First-principles data

Formula; Symmetry; System; Method; Remark; Result
Pb3CdS2Te2; Pm; -; PBEsol; -; bulk modulus 48 GPa
TlMnAsI6; P312; neutral I vacancy (V_I), 27-atom cell; PBE0; -; "calculated width of the largest electronic gap close to E_F 2.284 eV; calculated E_LUMO − E_HOMO 2.284 eV; total spin magnetic moment of the cell 16 μ_B; largest on-site spin moment 4.542 μ_B"
(1 0 1) YGa6 surface; P4/nbm; 11.6 Å film; PET-OMAD-S (machine-learned potential); -; surface energy per unit area 0.88 J/m^2
(10-10) Sc2HfB6 surface; P6/mmm; 9.4 Å film; r²SCAN; -; "average nearest-neighbour interatomic distance 1.988 angstrom; film thickness (nucleus to nucleus) 8.102 angstrom; shortest interatomic distance 1.640 angstrom"
tetragonal K₂NaZnF₆; I4/m; rubidium replacing potassium, 1 of 6 replaced; r²SCAN; doubtful; N(E) within ~0.4 eV of E_F 0.531 states/eV per atom
(0 1 0) Zr2CoS4 surface; Cm; 7.2 Å film; r²SCAN; -; surface energy per unit area 0.83 J/m^2
Fe3Al2Si3; P-1; W substituting for Fe (8-fold site), 1 in 12; TASK; doubtful; "total spin magnetic moment of the cell 1.926 μ_B; largest on-site spin moment 1.714 μ_B"
Sr2Ti2Bi2OF2; I4/mmm; -; r²SCAN; -; calculated band-gap energy 0.00 eV
AgCu2GaS4; I-42m; substitutional P impurity at the S site (P_S), 1 in 16; r²SCAN; -; N(E) within ~0.4 eV of E_F 0.581 states/eV per atom
(10-10) Hf3Zr3AuSb2 surface; P-62m; 20.0 Å film; r²SCAN+SOC; doubtful: it includes the strain energy of another functional's geometry; surface energy per unit area 1.77 J/m^2
HfMoSi; P31m; Ta substituting for Mo, 1 in 9; r²SCAN; -; N(E) within ~0.4 eV of E_F 0.791 states/eV per atom
Sr5Ag3; Fmmm; neutral Sr vacancy (4-fold site), 32-atom cell; HSEsol; -; N(E) within ~0.4 eV of E_F 0.600 states/eV per atom
LaAg3Zn2; P6_3/mmc; -; PBEsol; without LO-TO splitting; highest phonon wavenumber at q = 0 (without LO–TO splitting) 175 cm^-1
A15 Ti3Pt; -; substitutional Al impurity at the Ti site (Al_Ti), 1 in 24; MS1; -; N(E) within ~0.4 eV of E_F 1.113 states/eV per atom
Mn4C; Pm-3m; -; r²SCAN; -; calculated band-gap energy 0.00 eV
LaAl3S6; R3; -; PET-MAD-S 1.6 (machine-learned potential); -; "shear modulus (VRH average) 32.60 GPa; aggregate Young's modulus Y (VRH) 85.80 GPa; highest zone-center phonon frequency of the computed cell 396.1 cm^-1; isotropic Poisson ratio (VRH) 0.316; speed of sound (longitudinal, polycrystalline) 5.883 km s⁻¹; transverse acoustic velocity v_T in polycrystalline form 3.052 km s⁻¹"
(0 1 0) Cu2CdGeS3Te surface; Cm; 11.9 Å film; r²SCAN+SOC; doubtful: it includes the strain energy of another functional's geometry; surface energy per unit area 0.49 J/m^2
ζ-Cu10Sn3; P6_3/m; substitutional Ni impurity at the Cu site (Ni_Cu) (site 2 of 4), 1 in 20; r²SCAN; doubtful; N(E) within ~0.4 eV of E_F 0.251 states/eV per atom
(1 0 1) Sc3AuIn2 surface; P4/mmm; 12.7 Å film; HSE06; -; calculated band-gap energy 0.00 eV
CuRh2Sn2; Pmma; neutral interstitial Sn (Sn_i), 30-atom cell; r²SCAN; -; maximum atomic displacement in the host lattice 2.663 angstrom
(1 1 0) Rb2Co2NiS4 surface; Fmmm; 9.8 Å film; PBEsol; -; magnetic moment 0.33 μ_B/atom
(11-20) Ag3Al surface; R-3m; 5.8 Å film; PET-OMAD-S (machine-learned potential); -; surface energy per unit area 1.15 J/m^2
Cs2TlSb; Imm2; substitutional Si impurity at the Sb site (Si_Sb), 1 in 9; r²SCAN+rVV10+SOC; doubtful: it includes the strain energy of another functional's geometry; substitutional energy 2.00 eV
Zr4PtSi; P4/mcc; neutral Pt interstitial, 24-atom cell; rev-vdW-DF2; -; N(E) within ~0.4 eV of E_F 0.934 states/eV per atom
Zr3TiRh4; P4/mmm; substitutional Hf impurity at the Zr site (Hf_Zr) (12-fold site), 1 in 12; r²SCAN; -; "a-axis length 3.116 angstrom; cell parameter along the c axis 13.87 angstrom; average nearest-neighbor distance at the 12-coordinate dopant site 2.888 angstrom; relative change in volume per atom -0.283 %"
(10-10) Rh2Au3Zn4 surface; P-3m1; 14.8 Å film; r²SCAN; -; "average nearest-neighbour interatomic distance 2.562 angstrom; film thickness (nucleus to nucleus) 13.60 angstrom; shortest interatomic distance 2.464 angstrom"
(0 1 0) Ra2PdO3 surface; Immm; 8.2 Å film; LDA; -; N(E) within ~0.2 eV of E_F 0.427 states/eV per atom
Hf2ZrTi5N8; R3m; substitutional W impurity at the Ti site (W_Ti) (site 5 of 5), 20% W; r²SCAN+SOC; -; N(E) within ~0.4 eV of E_F 0.396 states/eV per atom
CaLu2O4; Fd-3m; neutral Lu vacancy, 28-atom cell, from the pure elements; LDA; doubtful: it includes the strain energy of another functional's geometry; E_form 13.38 eV
TaW; P-1; -; PBEsol; -; N(E) within ~0.4 eV of E_F 0.701 states/eV per atom
(1 0 0) ZrCoSi surface; P4/nmm; 16.7 Å film; r²SCAN; -; surface energy per unit area 2.44 J/m^2
Pt2S3; R-3m; neutral S vacancy (V_S) (site 3 of 3), 40-atom cell, Pt-rich; HSE06; doubtful: it includes the strain energy of another functional's geometry; E_form 0.39 eV